DFT results

| Formula | Space group | Method | Result |
|---|---|---|---|
| Tl2Mn3Br8 | R-3m, no. 166 | r2SCAN+U+rVV10 | volume 31.6 Å³ per atom |
| AlTi3N4 | Pm-3m, no. 221 | r2SCAN meta-GGA | computed band gap 0.00 eV |